DFT results

At the RPBE//r2SCAN+rVV10 level, the reaction SiH2Cl* → SiH* + HCl(g) (elimination from an adsorbed fragment; the group's Cl leaves with one of its own H atoms) at two bonded surface atoms (Si-SiH2Cl and Si-H) on otherwise hydrogen-terminated Si(110) surface (surface supercell of 1.25 nm²) (remark: not checked against measurements) shows a reaction energy ΔEr to the isolated products of 2.50 eV, a reaction energy ΔE before by-product desorption, products adsorbed of 2.45 eV and an E_des of the gaseous product of 0.04 eV.
At the DLPNO-CCSD(T)/CBS//B3LYP-D4 plus ωB97M-V/SMD solvation with no outer waters and a literature proton hydration energy level, the loss of H⁺ from C4H6O6 to give C4H5O6⁻ in water (ligand, in any protonation state: L-tartrate) (remark: the same calculation in ωB97M-V/SMD missed its lab check; the method's mean absolute error on like measurements is 3.2 log units) shows a −log Ka at 25 °C of 4.0.
According to PBE0-D3(BJ), gaseous MoO2Et2 has a molecular dipole moment of 4.10 D, a HOMO level of -7.96 eV, a theoretical HOMO–LUMO gap of 5.48 eV, an E_ZPVE of 354.0 kJ/mol, a S°(298 K) of 421 J/(mol K) and a strongest IR band position (harmonic) of 1019 cm⁻¹.
At the r2SCAN meta-GGA level, Li migration by the vacancy mechanism in TaSi2 (P6222) (on Si's site, paired with a vacancy of Si) (remark: not checked against measurements; a lower, disordered structure isn't counted) shows a vacancy–solute binding energy, positive for attraction of -0.12 eV.
According to r2SCAN ΔSCF on r2SCAN+rVV10 geometries, an F atom (bonded to W; accepting an H bond from O; one of 4 alike) of intact adsorbed WOF4 on hydroxylated α-Al2O3(0001) (15.3 bridging OH/nm²) (surface coverage 0.73 nm⁻²) (remark: not checked against measurements; less sure, as electrons probably drifted into a level that the hole pulls down) has a F 1s CLS vs. W-bonded F in gas-phase WOF4 of -2.26 eV and a core-hole screening part of the F 1s CLS relative to F bonded to W in an isolated WOF4 molecule of -1.08 eV.
According to DFT-LDA, Ba-doped m-ZrO2 (P21/c), 3.12 cat% Ba, with 1.56% compensating O vacancies (no applied stress, one SQS realization with cell contents Zr31BaO63) (remark: not checked against measurements) has a ΔE relative to the polar Pca2_1 phase of -24.3 meV per formula unit.
According to rev-vdW-DF2//r2SCAN+rVV10, the reaction MoO2Cl2 → MoO2Cl* + Cl* at a full inhibitor layer of C6H6 (bound by C6H6 → C6H5* + ½ H2; 2.6 per nm²) on clean Mo(110) surface (supercell area of 1.54 nm²) (remark: not checked against measurements; from a constrained structure, not a true saddle; the inhibitors move aside, over an unknown barrier; the top may be a constrained point on the way into the layer) has a saddle-point energy relative to the isolated reactants of -0.67 eV.
According to r2SCAN+rVV10, initially bare anatase TiO2(101), after replacing 0.9 O per nm² by S (1.16 nm² cell) has a change in the vacuum level from the unmodified surface, with potentials aligned deep in the slab of 0.18 eV.
According to RPBE//r2SCAN+rVV10, the reaction HfI* + F* + SiI4(g) → HfI2* + SiFI3(g) at a top Hf atom (originally bonded to 6 F) on HfF4(100) (1.52 nm² cell) (remark: not checked against measurements; a state may be metastable) has an energy change on ligand uptake of 0.59 eV.
According to DFT (PBEsol), polar orthorhombic (Pca21) ZrO2 with Y on 12.5% of the cation sites, Ti on 6.25% of the cation sites and compensating vacancies on 3.12% of the O sites (stress-free, one quasi-random Zr26Y4Ti2O62 cell, single domain, axis 1 the long one and 3 along the polarization as counted from fluorite) (remark: not checked against measurements; the polar phase is strongly distorted) has an elastic stiffness constant C11 of 331 GPa, an elastic stiffness constant C22 of 370 GPa, an elastic stiffness constant C33 of 366 GPa, an elastic stiffness constant C23 of 126 GPa, an elastic stiffness constant C13 of 105 GPa and an elastic stiffness constant C12 of 135 GPa.
According to r2SCAN meta-GGA, cleavage along the (311) plane of magnesium aluminate (MgAl2O4) (Fd-3m) (spinel structure, a cut that shares one atomic plane's atoms between the two sides, with O outermost on both sides) (remark: not checked against measurements; this cut was chosen for its relaxed work, and a flat one may break fewer bonds) has a σ_max of the rigid traction–separation curve of 39.0 GPa and an opening δ at σ_max of 0.51 angstrom.
At the RPBE level, cluster of 6 Ru atoms on Co(0001) (minimum-energy piled-up or vertical arrangement) shows a r_min(Ru-Ru) within the cluster of 2.43 angstrom, a nearest-neighbour distance to surface Co of 2.42 angstrom, an overall charge state of the cluster from Bader charge analysis of -0.30 e, a Hirshfeld-partitioned net spin moment on the supported cluster of 1.5 μ_B and a cluster adhesion energy referenced to the unrelaxed gas-phase cluster in its supported shape (positive means bound) of 11.02 eV.
At the LDA + Landauer transport level, Co at the Σ11 (113)[1-10] symmetric tilt grain boundary in fcc Cu (on Cu sites, solute coverage 1.18 atoms/nm²) (remark: the same calculation in r2SCAN missed its lab check on pure metals' clean boundaries; the solute hardly binds there; the solute's site lies off the boundary plane; the functionals differ widely on the added resistance; what a magnetic solute adds depends strongly on the functional; may not be converged) shows a spin-up channel area-specific resistance of 0.150 fΩ m² and a specific resistance, ↓ spin channel only of 0.495 fΩ m².
At the ωB97M-V/SMD//B3LYP-D4 level, water-induced Si–O bond rupture in a low-κ organosilicate modeled as a Si(CH3)3-OSiH3 cluster in aqueous solution (+3 explicit H2O, pure H2O, direct, no adduct) (remark: this method missed its lab check; the change with temperature is unreliable) shows a largest free energy barrier at 80 °C measured from the reactants or any preceding minimum of 157.7 kJ/mol, a log10 of the per-bond transition state theory rate in s⁻¹ at 80 °C in pure H2O of -10.5, a largest free energy barrier at 160 °C measured from the reactants or any preceding minimum of 170.8 kJ/mol and a log10 of the per-bond transition state theory rate in s⁻¹ at 160 °C in pure H2O of -7.6.
According to CCSD(T)//ωB97X-D3(BJ), the gas-phase reaction NH3 + SiCl(OSiH3)3 → HCl + Si(NH2)(OSiH3)3 (second reactant: a molecular model of a chloride; surface modeled: silica) (remark: not checked against measurements) has a ΔH‡(298 K) relative to separated reactants on the singlet surface of 40.4 kJ/mol.
At the HSE06 hybrid DFT level, N on O's site next to N on O's site in InGaZnO4 (P2/m) (with its cations ordered, in its lowest form at each charge) (remark: the supercell may bias an open shell's anisotropy; not checked against measurements) shows a ΔE^f (q = +1, EF = Ev, hydrostatic, ΔV/V0 = -1.5%) of 72 meV, a formation energy at -2% (001) biaxial strain relative to the unstrained crystal, charge state +1, Fermi level at the valence band maximum of -207 meV, a formation energy relative to the unstrained crystal at -1% strain under [100] uniaxial stress, charge +1, Fermi energy at the valence band edge of 28 meV and a formation energy relative to the unstrained crystal at +1% strain under [100] uniaxial stress, charge +1, Fermi energy at the valence band edge of -31 meV.
At the B2GP-PLYP-D3(BJ)//ωB97X-D3(BJ) level, the gas-phase ion-pair formation e⁻ + HfCl(NMe2)2 → HfCl(NMe2)⁺ + NMe2⁻ + e⁻ (remark: not checked against measurements) shows a thermodynamic threshold energy at 0 K of 9.96 eV.
According to PBEsol + non-self-consistent spin-orbit coupling on rescaled r2SCAN geometries, a free-standing [001] NW (diameter 0.62 nm) of platinum silicide (PtSi) (Pnma) (longitudinal transport at 300 K, one 12-atom Pt6Si6 unit per period) (remark: not checked against measurements; partly reconstructed from the ideal cut; gapped, so only thermal carriers conduct and the value is very unsure) has a ballistic conductance of 0.122 G₀, a specific ballistic conductance Gb/A of 0.0313 ×10¹⁵ S/m², a Sharvin conductance per unit area relative to the bulk value of 0.0804 and a conductivity relative to bulk at the same constant relaxation time of 0.0142.
According to ωB97M-V without VV10//ωB97X-D3(BJ), gaseous GeCl(OH)2 (name: chlorodihydroxogermanium) has a dipole moment μ of 1.76 D.
At the HSE06 on r2SCAN geometries level, an O atom (bonded to 3 In and 1 Zn; 3.36 Å from the defect) at an O vacancy (charge +2; the missing O was bonded to 3 In and 1 Zn; nearest metals In at 2.2 Å, In at 2.6 Å, Zn at 2.7 Å, In at 2.7 Å and In at 3.3 Å) in amorphous 2:1:1 indium-gallium-zinc oxide (remark: such values missed their lab check; a learned potential made the glass; includes a lasting rearrangement of the glass) shows a ¹⁷O quadrupolar coupling constant C_Q of 2.91 MHz.
At the HSE06 on r2SCAN geometries level, a Ga atom (bonded to 4 O at 1.79 to 1.89 Å) (the lower in coupling of 2 such) in amorphous Ga-Zn-O with Ga:Zn = 5:1 (no defects, quench #2) (remark: such values missed their lab check; a learned potential made the glass) shows a ⁷¹Ga QCC (C_Q) of 11.4 MHz.
At the CCSD(T)//PBE0-D3(BJ) level, the gas-phase reaction ZrF → Zr + F (remark: not checked against measurements; a ground state's spin is unsure; spin-orbit coupling is treated only roughly) shows a bond dissociation enthalpy (BDE) at 298 K of 616.4 kJ/mol.
According to CCSD(T)//PBE0-D3(BJ), the gas-phase reaction SeHMe → SeH + Me has a bond dissociation enthalpy (BDE) at 298 K of 262.4 kJ/mol.
At the r2SCAN+rVV10 level, 6.25 cat.% La-doped tetragonal (P42/nmc) ZrO2 with charge-compensating vacancies on 1.56% of the oxygen sites and the dopants filling consecutive cation planes perpendicular to the c axis of the polar phase (relaxed lattice, Zr30La2O63 simulation cell) shows an average transverse effective charge Z*T of La of 4.25 e, an average transverse effective charge Z*T of Zr of 5.43 e and an average transverse effective charge Z*T of O of -2.72 e.
According to r2SCAN+rVV10, a free-standing 2H-MoS2 monolayer containing F_S next to V_S in the opposite S sublayer (remark: not checked against measurements) has a binding energy of the complex (positive if bound) for neutral defects of 0.32 eV.
At the DD-PBE0 on HSE06 geometries level, cobalt incorporated on the hafnium sublattice (Co(Hf)) in monoclinic hafnium oxide (P21/c) (charge +2, spin 3/2, about C1 symmetry, nucleus: O with 1 Co at 1.97 Å and 2 Hf at 2.30 to 2.44 Å, 1.97 Å from the atom with the most spin) (remark: a lower, rearranged state exists; the ground state is unsure) shows a ¹⁷O Fermi contact term of -20.5 MHz, a ¹⁷O dipolar hyperfine coupling T (A∥ = a_iso + 2T) of -42.6 MHz, a ¹⁷O quadrupole coupling constant of -12.8 MHz and a N↑ − N↓ in the atom's Voronoi cell of 0.893 electrons.
At the r2SCAN+rVV10 level, the reaction H* + H* → H2(g) (recombinative desorption) at neighbouring atoms of two dimers in one row (Si-H and Si-H) on H-covered Si(001)-2×1, with one Ge atom just under the site (2.36 nm² cell) (remark: not checked against measurements) shows a reaction energy ΔEr to the isolated products of 2.32 eV, a reaction energy ΔE before by-product desorption, products adsorbed of 2.28 eV and an E_des of the gaseous product of 0.04 eV.
At the HSE06 on r2SCAN+rVV10 geometries level, Ti-doped tetragonal ZrO2 (P42/nmc) with 12.5% of the cation sites substituted (in-plane lattice fixed to the polar phase's (111) plane at -2% biaxial strain, most stable orientation of this phase, one Zr28Ti4O64 special quasirandom structure) (remark: not checked against measurements; the tetragonal cell is distorted, and is tetragonal only on average) shows a theoretical Eg (counting any defect levels) of 4.79 eV.
According to r2SCAN+rVV10, one Cu adatom on 0.25 ML C/Ru(0001) (remark: the added element's arrangement is assumed) has a nearest-neighbour distance to C at the preferred adsorption site of 1.93 angstrom, an adatom z coordinate at its ground-state site, with the clean surface's topmost atom at z = 0 of 0.97 angstrom, a Bader charge at the most stable site of 0.36 e and an adatom local spin magnetic moment, magnitude, by Hirshfeld analysis at the energetically most favourable site of 0.01 μ_B.
At the HSE06 on r2SCAN geometries level, B substituting for Si at an extrinsic stacking fault (ESF) on (111) in silicon carbide (SiC) (F-43m) (charge state -1) (remark: not checked against measurements) shows a dopant segregation energy at the site closest to the fault plane, taken from the side of the polar fault with the lower dopant energy, negative values meaning segregation is favored of 0.113 eV and a dopant segregation energy at the most favorable site near the fault, taken from the side of the polar fault with the lower dopant energy, negative values meaning segregation is favored of 0.012 eV.
At the scalar-relativistic PBE0 level, an isolated pair of neutral B and V atoms (lowest electronic state found, spin-unrestricted) (remark: unlike r2SCAN's) shows a Nα − Nβ at R = 0.4 Å of 2, a Nα − Nβ at R = 0.45 Å of 2, a Nα − Nβ at R = 0.5 Å of 2, a Nα − Nβ at R = 0.6 Å of 2, a Nα − Nβ at R = 0.7 Å of 2 and a Nα − Nβ at R = 0.8 Å of 2.
At the r2SCAN meta-GGA level, an O atom (bonded to 1 In, 1 Ga and 2 Zn; to 1 Ga and 2 Zn without the defect; 3.72 Å from the defect) at interstitial H (charge +1; as a hydroxyl; nearest metals Zn at 2.3 Å, Zn at 2.6 Å, Zn at 2.6 Å, In at 2.7 Å and In at 2.8 Å) in amorphous 1:1:2 indium-gallium-zinc oxide (remark: not checked against measurements; a learned potential made the glass; without the cell's charged background, about 0.2 eV higher per unit of positive charge; with the core hole its sign may differ) shows an initial-state O 1s core-level binding energy shift relative to the O average in the defect-free film of 0.38 eV and an O 1s binding energy shift in the initial-state approximation, relative to the same atom without the defect of 0.40 eV.